{"formula": "thermal ALD of CoSi on Co/Si-terminated CoSi(100) from Co(CO)3(NO), then Si3H8", "case": "doses: 10 Pa for 2 s then 100 Pa for 10 s, with 5 s purges", "xc": "a mean-field microkinetic model on rev-vdW-DF2 (worse than guessing on published processes)", "remark": "this model missed its lab check; growth from the precursor alone may be false; the model has no sink for the precursor's carbon, so any that stays limits growth; saturation is unsure, as dense layers rebuild the surface; self-limited growth, off the film's composition, with solid SiO2 favoured; the precursor alone deposits more if its residues can form a compound; may be a numerical spike", "net Co gain per ALD cycle at a substrate temperature of 200 °C [atoms/nm²]": 3.3, "net Si gain per ALD cycle at a substrate temperature of 200 °C [atoms/nm²]": 6.5}
{"formula": "surface reaction HfCl4(a) → HfCl3(a) + Cl(a) on the Si termination of HfSi(210) (unit cell axes b < c < a)", "xc": "harmonic transition-state theory on RPBE//rev-vdW-DF2", "200 °C forward rate constant, log10(k/s⁻¹)": 8.0, "300 °C forward rate constant, log10(k/s⁻¹)": 8.8, "400 °C forward rate constant, log10(k/s⁻¹)": 9.4, "log10(k_rev/s⁻¹) at 300 °C, per site at unit coverages": 5.9, "log10 of the reactive sticking probability at 300 °C": -0.2}
{"formula": "gaseous GaCl2(OiPr)⁻", "case": "doublet, anion of: dichloro(isopropoxo)gallium", "xc": "ωB97X-D3(BJ)", "ZPVE [eV]": 2.724}
{"formula": "monoclinic HfO2", "case": "copper dopant on a hafnium site (Cu(Hf)), charge -1, spin 1, about C1 symmetry, nucleus: O with 3 Hf at 2.13 to 2.22 Å and 1 Cu at 2.15 Å, 2.15 Å from the atom with the most spin", "xc": "HSE06 hybrid DFT", "remark": "the ground state is unsure", "p contribution to the site's PAW-sphere spin magnetisation [electrons]": 0.090}
{"formula": "amorphous SiO2 surface with an OH density of 4.1 nm⁻²", "case": "reaction [C2H3O2]* + RuCp2 → C5H5* + [C2H3O2]Ru(C5H5) (RuCp2 = bis(cyclopentadienyl)ruthenium) at a full inhibitor layer of acetic acid (bound by AcOH + OH* → C2H3O2* + H2O; 3.4 per nm²), A = 1.45 nm², P = 10 Pa", "xc": "transition-state theory on optB88-vdW//r²SCAN+rVV10", "remark": "not checked against measurements; from a constrained structure, not a true saddle; one patch of a glass that a learned potential made; the slab has a lower form; with estimated vibrations", "decadic logarithm of the rate coefficient in s⁻¹ for reaction out of the adsorbed state at 250 °C": -24.0}
{"formula": "zinc-blende SiGe", "sg": "F-43m", "case": "vacancy of Si next to interstitial F, an ordered alloy, net spin 0 μB at charge +1 and 1 μB at charge 0", "xc": "HISS", "remark": "the same atoms are lower as another defect; such values missed their lab check", "vertical luminescence energy for conduction-band electron capture, initial defect charge +1 [eV]": 0.71, "vertical absorption energy for exciting an electron from the defect at charge 0 to the conduction band [eV]": 1.08, "vertical emission energy for radiative capture of a hole by the defect in charge state 0 [eV]": 0.27, "optical ionization energy (vertical) for hole detrapping from charge +1 [eV]": 0.64}
{"formula": "amorphous InGaZnO4 generated with a cooling rate of 270 K/ps", "case": "O atom (bonded to 2 In and 2 Zn; to 3 In and 1 Zn without the defect; 1.69 Å from the defect) at an O vacancy (charge +2; the missing O was bonded to 2 In and 2 Zn; nearest metals Zn at 1.6 Å, Zn at 1.9 Å, In at 2.5 Å, In at 2.6 Å and Ga at 3.0 Å)", "xc": "r2SCAN meta-GGA", "remark": "not checked against measurements; a learned potential made the glass; includes a lasting rearrangement of the glass; without the cell's charged background, about 0.2 eV higher per unit of positive charge; with the core hole its sign may differ", "O 1s XPS binding energy shift (initial-state approximation) referenced to the mean of all O sites in the defect-free film [eV]": -0.16, "initial-state ΔBE(O 1s) vs. the same atom without the defect [eV]": -0.03}
{"formula": "amorphous Al2O3 layer contacted on both sides by Pt(111)", "case": "Al atom (bonded to 5 O at 1.73 to 2.00 Å; 4.1 Å into the amorphous Al2O3 from the electrode's outer plane) in a stack", "xc": "LAK ΔSCF on r²SCAN geometries", "remark": "atoms' shifts narrowly missed their lab check; one small model of the interface; the oxide's binding energies are probably too high", "EB(Al 2p) relative to EF, calibrated to one measured peak [eV]": 73.42}
{"formula": "reaction Mo(C6H6)2* + O* → Mo(cyclo[CCHCHCHCHCH])(C6H6)* + OH* on Mo(110) precovered with 9.1 O per nm²", "case": "A = 1.75 nm²", "xc": "rev-vdW-DF2", "remark": "this method missed its lab check on clean surfaces' barriers; the barrier may be far too high, as the path may not begin at the reactant's lowest pose; the clean surface's cell may differ in width", "ΔETS relative to the clean surface (gas-phase reference for both) [eV]": 1.19}
{"formula": "an O vacancy near the interface of amorphous Al2O3 on amorphous SiO2", "case": "0.9 Å into the amorphous SiO2 from interface 1, total charge 0, reaction: Si-Si + H2 → Si-H + H-Si", "xc": "RPBE", "remark": "one path at one site in one model; not checked against measurements", "forward reaction barrier [eV]": 2.66, "activation energy for the reverse reaction, Ea,r [eV]": 1.66, "reaction energy, ΔE [eV]": 1.00}
{"formula": "pristine C54-TiSi2(001)", "case": "reaction MoO2Cl2 → MoOCl2* + O* at a full inhibitor layer of pyridine (bound by pyridine → C5H4N* + H*; 3.8 per nm²), supercell area of 1.57 nm²", "xc": "optB88-vdW//r²SCAN+rVV10", "remark": "not checked against measurements; the slab has a lower form", "reaction energy to the adsorbed products, relative to the separated reactants [eV]": -1.99}
{"formula": "WC", "sg": "P-6m2", "case": "WC-type structure, in shear on (0001) along [1-100], other stresses relaxed", "xc": "RPBE", "shear stress (true) at 1.4% applied shear strain [GPa]": 4.08, "shear stress (true) at 3.5% applied shear strain [GPa]": 10.1, "shear stress (true) at 7% applied shear strain [GPa]": 19.7, "shear stress (true) at 10.5% applied shear strain [GPa]": 27.7, "shear stress (true) at 12.2% applied shear strain [GPa]": 30.7, "shear stress (true) at 14% applied shear strain [GPa]": 32.6}
{"formula": "*CH3NH2 → *CH3NH + *H over Rh(111)", "xc": "rev-vdW-DF2", "remark": "this method missed its lab check", "ETS − EIS, with the adsorbed reactant as initial state [eV]": 1.31, "TS energy vs. gas-phase reactant [eV]": -0.04}
{"formula": "pristine TiN(100)", "case": "Cl atom (bonded to Ti of the surface) of reacted SiH2Cl2 (split into ClH2Si (on Ti) and Cl (on Ti)), surface coverage 0.86 nm⁻²", "xc": "r²SCAN on r²SCAN+rVV10 geometries", "remark": "other products may be lower", "Q_Bader of Cl (ground state) [e]": -0.69, "QTAIM charge of Cl in the presence of the core hole, including the hole's charge [e]": -0.01, "Bader electrons gained by the adsorbate upon core-hole creation (overestimates the charge transfer)": 0.42}
{"formula": "Rh(CH2CHCH2)(CO)* → Rh(CH2CHCH2)* + CO* on Si-terminated RhSi(011) (MnP type, lattice parameters b < a < c)", "xc": "harmonic transition-state theory on rev-vdW-DF2", "remark": "this method missed its lab check on barriers; only an estimate, as no saddle converged", "200 °C forward rate constant, log10(k/s⁻¹)": -2.2, "300 °C forward rate constant, log10(k/s⁻¹)": 0.3, "400 °C forward rate constant, log10(k/s⁻¹)": 2.1, "log10(k_rev/s⁻¹) at 300 °C, per site at unit coverages": 3.9}
{"formula": "gas-phase ion-pair formation e⁻ + HfCpF → HfF⁺ + Cp⁻ + e⁻", "xc": "B2GP-PLYP-D3(BJ)//ωB97X-D3(BJ)", "remark": "not checked against measurements", "thermodynamic threshold energy at 0 K [eV]": 9.71}
{"formula": "zircon-type ZrSiO4", "case": "silicon vacancy (V(Si)), charge -1, spin 1/2, about C1 symmetry, nucleus: O with 1 O at 1.31 Å, part of the defect and with the most spin", "xc": "r²SCAN on HSE06 geometries", "remark": "the state is in doubt", "CQ(¹⁷O) [MHz]": 18.5, "atomic spin population (Voronoi partitioning) [electrons]": 0.646}
{"formula": "amorphous oxide with a metal composition of In:Ga:Zn = 1:1:2", "case": "O atom (neighbours Ga at 1.82 Å (which has 3 O), Zn at 1.96 Å (4 O), In at 2.02 Å (4 O); 2.8 Å from the defect) at an O vacancy holding one H (charge 0; as H on metal; the missing O was bonded to 2 Ga and 1 Zn; nearest metals Ga at 1.9 Å, Zn at 2.5 Å, Ga at 2.7 Å, Zn at 3.1 Å and Zn at 3.2 Å)", "xc": "HSE06 on r²SCAN geometries", "remark": "a learned potential made the glass; this form is never the stable one in HSE06", "s-orbital spin population in the atom's PAW sphere [electrons]": 0.005, "p spin population ρp inside the atom's PAW sphere [electrons]": 0.047}
{"formula": "amorphous In-Ga oxide (In:Ga = 1:5)", "case": "metal with a share of the trapped electrons at interstitial H (charge -1; with two electrons trapped on metals)", "xc": "HSE06 on r²SCAN geometries", "remark": "such values missed their lab check; a learned potential made the glass; some sites include a lasting rearrangement of the glass; most sites are probably less stable than at charge +1", "gallium-71 quadrupolar coupling magnitude C_Q averaged across 5 sites where the atom is gallium [MHz]": 25.4, "minimum absolute ⁷¹Ga quadrupolar coupling constant C_Q among 5 sites where that atom is Ga [MHz]": 19.5, "largest magnitude of the ⁷¹Ga quadrupole coupling constant C_Q over 5 sites where the metal is Ga [MHz]": 34.1, "1σ site-to-site scatter of the unsigned ⁷¹Ga quadrupole coupling C_Q (e²qQ/h) for 5 sites where the atom in question is Ga [MHz]": 5.4}
{"formula": "Mn_Al substitution at the Σ3 (112)[1-10] STGB in CsCl-type RuAl", "case": "4.59 solute atoms/nm²", "xc": "PBEsol + Landauer transport", "remark": "the same calculation in r2SCAN missed its lab check on pure metals' clean boundaries; what a magnetic solute adds depends strongly on the functional; may not be converged", "solute-induced increase in specific grain boundary resistance [fΩ m²]": 0.494, "specific resistance [fΩ m²]": 1.12, "mean probability of electron backscattering at the interface [%]": 60.4, "areal Landauer conductance [×10¹⁵ S/m²]": 0.5416}
{"formula": "single Ru adatom at a B step of stepped Ru(0001) (triangular microfacet, every third step-edge site being Mg)", "xc": "DFT (PBEsol)", "remark": "the adatom is metastable, as it's lower once it enters or rearranges the surface; functionals disagree on its spin; the added element's arrangement is assumed", "minimum Ru distance at the step's foot [Å]": 2.47, "Bader charge at the step's foot [e]": -0.08, "magnitude of the Hirshfeld-partitioned spin moment at the step foot [μ_B]": 0.00}
{"formula": "C40 MoSi2", "case": "aluminum at an interstitial site (Al(i))", "xc": "HSE06 hybrid DFT", "remark": "an unsure finite-size correction; a charge may not be stable; a lower state may be missing; the guest may have taken a host atom's site; this method missed its lab check", "ε(2+/3+) − Ev [eV]": 0.22, "Ec − ε(2+/3+) [eV]": 0.31, "ε(+/2+) − Ev [eV]": 0.25, "Ec − ε(+/2+) [eV]": 0.28}
{"formula": "YAu3", "sg": "Pmmn", "case": "structure optimized with r2SCAN, axes chosen so that b > c > a", "xc": "PBEsol + Boltzmann transport with a constant mean free path", "remark": "not checked against measurements", "Δρ⊥/ρ0 (orbital, averaged over three axes, Bλ = 100 T·nm) [%]": 2.6, "Δρ⊥/ρ0 (orbital, averaged over three axes, Bλ = 1000 T·nm) [%]": 66, "longitudinal orbital MR (three-axis average, field × mean free path = 100 T nm) [%]": 1.1, "longitudinal orbital MR (three-axis average, field × mean free path = 1000 T nm) [%]": 16}
{"formula": "surface-bound Zn(C2H5)(hfacac) on Cu(111)", "case": "hfac: hexafluoroacetylacetonate", "xc": "detailed balance with unit sticking on optB88-vdW//rev-vdW-DF2", "remark": "the same calculation in rev-vdW-DF2 missed its lab check on binding energies", "log10 of the desorption rate constant in s⁻¹ at 200 °C": 3.7, "log10 of the desorption rate constant in s⁻¹ at 300 °C": 6.1, "log10 of the desorption rate constant in s⁻¹ at 400 °C": 7.8}